Computed values

[MACE-MPA-0 (machine-learned potential)] Sn3ZnO4 in Pm, #6 (remark: doubtful: it includes the strain energy of another functional's geometry): formation energy = -1.33 eV per atom
[GAM] LiZn3Sc8Ni4 in I4/mmm, #139: formation energy = -0.25 eV per atom
[DFT (PBEsol)] silver indium selenide in R-3m, #166: formation energy = -0.33 eV per atom [expt.: AgInSe2 (I-42d): formation enthalpy -241.8 kJ/mol]
[DFT (LDA)] AlB2-type TiB2 in P6/mmm (remark: doubtful: it includes the strain energy of another functional's geometry): formation energy = -1.15 eV per atom [expt.: formation enthalpy -324.1 kJ/mol (hexagonal)]
[DFT (r2SCAN)] monoclinic cobalt monogermanide: formation energy = -0.09 eV per atom
[vdW-DF2] copper germanide in P6_3/mmc, #194 (remark: doubtful: it includes the strain energy of another functional's geometry): formation energy = 0.24 eV per atom
[MACE-MPA-0 (machine-learned potential)] ordered Zr0.5Ti0.5NbMn4 in P3m1, #156: formation energy = -0.24 eV per atom
[r2SCAN-L] CuRu2PtZn in C2/c (remark: doubtful: it includes the strain energy of another functional's geometry): formation energy = 0.07 eV per atom
[DFT (r2SCAN)] TaMnGe in P-62m, #189 (remark: doubtful): formation energy = -0.32 eV per atom
[SevenNet-l3i5+D3(BJ) (machine-learned potential)] AgGaOS in P2_1/c, #14: formation energy = -0.91 eV per atom
[SCAN+rVV10] MnBe5Te6 in Cm, #8 (remark: doubtful: it includes the strain energy of another functional's geometry): formation energy = -0.41 eV per atom
[RPA@r2SCAN] Fe3CoN4 in P-43m, #215: formation energy = 0.12 eV per atom
[r2SCAN+SOC] HfZr5N5 in C2/m, #12: formation energy = -1.79 eV per atom
[SevenNet-0 (machine-learned potential)] HfTi3P2 in I4mm: formation energy = -1.13 eV per atom
[r2SCAN+D3(BJ)] ordered Hf0.5Zr0.5Se0.5Te1.5 in Cm, #8, sheet, layer count 1: formation energy = -1.05 eV per atom
[hybrid DFT (HSE06)] ScBi3Se6 in P21/m (remark: doubtful: it includes the strain energy of another functional's geometry): formation energy = -0.69 eV per atom
[DFT (LDA)] Sn2HgO2Cl2 in C2/m (remark: doubtful: it includes the strain energy of another functional's geometry): formation energy = -1.15 eV per atom
[SevenNet-l3i5 (machine-learned potential)] LiAl3Cu12 in Im-3m, #229: formation energy = -0.17 eV per atom
[hybrid DFT (HSE06)] IrPd2Te6 in P-31m (remark: doubtful: it includes the strain energy of another functional's geometry): formation energy = -0.42 eV per atom
[DFT (PBEsol)] Sr2GdNbO6 in P21/c: formation energy = -3.15 eV per atom
[WC] Pd2Au3Sn2 in C2/m (remark: doubtful: it includes the strain energy of another functional's geometry): formation energy = -0.28 eV per atom
[DFT (PBEsol)] Hf2NbC3 in P-3m1, #164: formation energy = -0.90 eV per atom
[mBEEF] ordered HgS0.5Te0.5 in I-42d, #122 (remark: doubtful: it includes the strain energy of another functional's geometry): formation energy = -0.19 eV per atom
[r2SCAN+rVV10] Ta3MnRu2 in P4/mmm: formation energy = -0.30 eV per atom